Computed values

Calculations on Ga7AlSb8 [F-43m] with r²SCAN yield a lattice dilation term of the bandgap temperature coefficient at 300 K of -0.11 meV/K, a zero-point lattice expansion (ZPLE) contribution to the band gap ZPR of -24 meV and a band gap shift at 300 K due to zero-point and thermal lattice expansion of -42 meV.
Calculations on ordered Ga$_{0.75}$Al$_{0.25}$Sb [P$\bar{4}$3m, No. 215] with r²SCAN yield a lattice dilation term of the bandgap temperature coefficient at 300 K of -0.04 meV/K, a zero-point lattice expansion (ZPLE) contribution to the band gap ZPR of -9 meV and a band gap shift at 300 K due to zero-point and thermal lattice expansion of -14 meV.